Fe3AlInSi3 (P-1), (001) biaxial strain, ε = -1% by DFT-r2SCAN → average volume per atom 12.6 Å^3/atom
BaO4 (P2/m) by r2SCAN+rVV10 → R(589 nm) 57.31 %, n(589 nm) 0.193, Im(ñ) at 589 nm 0.620, n(193 nm) 1.730, Im(ñ) at 193 nm 0.520
NbPt5Zn2 (I4/mmm), (001) biaxial strain, ε = -3% by MACE-MPA-0 (machine-learned potential) → average volume per atom 15.0 Å^3/atom
K4Ta3NbO12 (Im-3m), (111) biaxial strain, ε = +1% by MACE-MPA-0 (machine-learned potential) → strain energy Es 2.588 meV per atom, average of the two in-plane principal stresses (tension taken as positive) 3.129 GPa